Calculated properties

Compound  Space group  Functional  Volume [Å³/atom]
Pb5Ta4O15  P-3m1  r2SCANh  13.4
InAlNbTe5  P2_1  r2SCAN+rVV10  33.0
Bi2MoO5  Pca2_1  r2SCAN+rVV10  15.2
CoGeNS2  P2_1  r2SCAN+rVV10  16.8
Co2ClF3  P-1  r2SCAN+U+rVV10  13.9
Ca4O3  P4/mmm  r²SCAN  16.6
ScMoSbO6  P-6m2  r2SCAN+rVV10  16.2
IrZn4C3  P-1  r²SCAN  12.5